Computed values

DFT (LDA) gives InBiS$_2$ (space group P3m1, No. 156) (external pressure of 4.5 GPa) a volume of 26.9 Å3/atom.